Simulation summary

With PBE+D3(BJ), we obtain for trigonal NbW₃S₇Se (P3m1) (uniaxial strain ∥ [11̄00]: -1%) a lattice constant a of 3.181 Å, a lattice constant c of 24.25 Å, a density of 7.360 g/cm³, a mean distance to the nearest neighbour of 2.424 Å, a shortest distance from S to its first shell of neighbours of 2.400 Å and a longest distance from S to its first shell of neighbours of 2.444 Å.